First-principles data

| Crystal | Space group | System | Method | Result |
|---|---|---|---|---|
| In2GaTeSe2 | Cm | - | PET-OMat-S+D3(BJ) (machine-learned potential) | bulk modulus 27 GPa |
| Sn3SeTe2 | C2/c, no. 15 | biaxial ε∥ = -0.8%, (001) plane | r2SCAN0 | calculated smallest direct gap 0.490 eV |
| GaAl2B2P5 | R3m | on the lattice of GaAl2B2As5 | HSE06 | calculated band gap 1.6 eV |
| MnFe3B4 | Cm | - | HISS | calculated band gap 0.0 eV |